DFT results

* CaZrSb2 (R-3m, no. 166): r2SCAN+rVV10 average Bader volume of Ca 14.6 Å3, average Bader volume of Zr 16.3 Å3, average Bader volume of Sb 40.4 Å3
* BaAu4Ga2Al (R-3m, no. 166): r2SCAN average Bader volume of Ba 27.5 Å3, average Bader volume of Au 25.3 Å3, average Bader volume of Ga 17.2 Å3, average Bader volume of Al 6.2 Å3
* Zr4AuGeC2 (P-6m2, no. 187): r2SCAN first-neighbor distance r(Zr–C) 2.31 Å, first-neighbor distance r(Zr–Ge) 2.89 Å, first-neighbor distance r(Zr–Au) 2.95 Å
* C30H24N6 (P-1, no. 2): r2SCAN+rVV10 average Bader volume of C 10.2 Å3, average Bader volume of H 6.3 Å3, average Bader volume of N 18.8 Å3
* CaYPdGa (Amm2, no. 38): r2SCAN real dielectric function ε1(633 nm) -7.4, imaginary part of the relative permittivity at 633 nm 13
* Zr2Mn3Si4 (P21/c, no. 14): r2SCAN ΔHf -0.62 eV per atom
* K2TlYF6 (R3, no. 146): r2SCAN average net Bader charge per K atom 0.90 e, average net Bader charge per Tl atom 0.88 e, average net Bader charge per Y atom 2.36 e, average net Bader charge per F atom -0.84 e
* HfNbMo4 (Cmmm): r2SCAN interband ε2 at 0.5 eV 60, interband ε2 at 0.75 eV 44, interband ε2 at 1 eV 38, interband ε2 at 1.25 eV 36, interband ε2 at 1.5 eV 37, interband ε2 at 2 eV 29
* CaCu2ZnSi (Imm2, no. 44): r2SCAN calcium 3d density of states at the Fermi energy per eV per calcium atom 0.45, copper 3d density of states at the Fermi energy per eV per copper atom 0.11, zinc 3d density of states at the Fermi energy per eV per zinc atom 0.013, silicon 3p density of states at the Fermi energy per eV per silicon atom 0.54
* IrIn2Ga (I41/amd): r2SCAN energy above the convex hull 83 meV per atom, crystal binding energy relative to isolated atoms 3.94 eV per atom, volumetric mass density 6.79 g/cm3, formation enthalpy with spin-orbit coupling -0.244 eV per atom
* BaAg4Ge2 (Cmmm): r2SCAN average Bader volume of Ba 25.8 Å3, average Bader volume of Ag 20.2 Å3, average Bader volume of Ge 22.0 Å3
* Sr3GaAlSn2 (Imm2, no. 44): r2SCAN bulk resistivity times mean free path along the axis where the product is largest 245 ×10⁻¹⁶ Ω m²
* Sc5Hf (C2/m): r2SCAN average Bader volume of Sc 18.6 Å3, average Bader volume of Hf 51.8 Å3
* NbPt2Cu (Pmmn): r2SCAN B0 242 GPa
* Sb2O2(SO4) (P21212): r2SCAN+rVV10 shifted to the HSE06 gap threshold energy for direct absorption of 1 per micrometer 5.35 eV, computed onset energy in excess of the band gap Eg 0.14 eV, threshold energy for direct absorption of 10 per micrometer 5.40 eV, linear absorption coefficient (direct transitions, 589 nm) 0.00 per μm, photovoltaic efficiency limit of a 0.5 μm film from direct optical transitions 0.0 %
* BaRh2GaGe (I4mm, no. 107): r2SCAN modulus of rigidity (G) 42.3 GPa, modulus of elasticity 104 GPa, transverse contraction ratio 0.23, volumetric mass density 7.63 g/cm3, B 58.3 GPa, universal anisotropy index (5G_V/GR + KV/KR − 6) 0.92
* Y3InN (Pm-3m, no. 221): r2SCAN bare plasma frequency ωpl 3.13 eV, rms Fermi velocity ⟨v_F²⟩^(1/2) 4.61 ×10⁵ m/s, figure of merit ρ0λ 23.1 ×10⁻¹⁶ Ω m²
* MoZnAl2 (I-4m2, no. 119): r2SCAN ΔHf -0.30 eV per atom
* Ca2(O2)F2 (C2/m, no. 12): r2SCAN non-SOC r2SCAN band gap 3.34 eV
* C15H19CoO (P-1, no. 2): r2SCAN+rVV10 ΔHf -0.07 eV per atom
* C12HNF10 (C2, no. 5): r2SCAN+rVV10 magnitude of the N quadrupole coupling constant 5.65 MHz, highest N NQR frequency 4.57 MHz
* SrLa8Ir5 (C2/m, no. 12): r2SCAN modulus of rigidity (G) 15.1 GPa, modulus of elasticity 40.2 GPa, transverse contraction ratio 0.33, volumetric mass density 7.58 g/cm3, B 38.9 GPa, universal anisotropy index (5G_V/GR + KV/KR − 6) 0.36
* C11H16O2S5 (P21, no. 4): r2SCAN + SOC spin splitting of the valence band 6 meV, energy separation of the spin-split conduction bands 0.00 meV
* Y2PdAl (P4/mmm): r2SCAN intensity reflection coefficient at 450 nm 44 %, intensity reflection coefficient at 550 nm 52 %, intensity reflection coefficient at 633 nm 56 %, intensity reflection coefficient at 650 nm 57 %